First-principles data

We ran r²SCAN+rVV10 on PaTe in Pm-3m and found that its max. atomic moment is 1.14 μB, its magnetization is 0.00 T, its absolute value of the spin polarization at E_F is 0.0 % and its energy by which FM order is favored over the best competing order is -33 meV per magnetic atom.

We ran r²SCAN+rVV10 on K2TeS2 in Imm2 and found that its min ω_opt(Γ) is 71 cm^-1 and its ω_max(Γ) with LO–TO splitting is 322 cm^-1.

We ran r²SCAN+rVV10 on CrMgO4 in Cmcm and found that its ρ_calc is 3.28 g/cc, its energy above the convex hull of competing phases is -100 meV atom⁻¹ and its cohesive energy per atom is 5.14 eV atom⁻¹.

When InNaS2 in R-3m is calculated with r²SCAN+rVV10, the ΔH_f is -1.12 eV atom⁻¹.

When BaRb4Sb2 in R-3m (element: Ba) is calculated with r²SCAN+rVV10, harmonic, the lowest zone-centre optical mode frequency calculated with r2SCAN (negative if imaginary) is 27 cm^-1, the r2SCAN wavenumber of the highest optical mode at Γ excluding the non-analytical term is 118 cm^-1, the min. cell-doubling phonon freq. (r2SCAN, imaginary as negative) is -31 cm^-1, the largest-magnitude imaginary frequency in the r2SCAN phonon spectrum (shown as negative, 0 if none) is -31 cm^-1 and the phonon cutoff frequency from r2SCAN is 127 cm^-1.

When Zn2BiLi3O6 in C2/m is calculated with DFT-HSE06, the net magnetization is 0.00 μB per atom.

When PbCsF3 in R3m is calculated with r²SCAN+rVV10, the min ω_opt(Γ) is 32 cm^-1, the ω_max(Γ) with LO–TO splitting is 369 cm^-1 and the average polar-mode frequency ⟨ω⟩ is 45 cm^-1.

When SnZnYH in P3m1 is calculated with DFT-r2SCAN, the effective mass of electrons is 0.26 m0.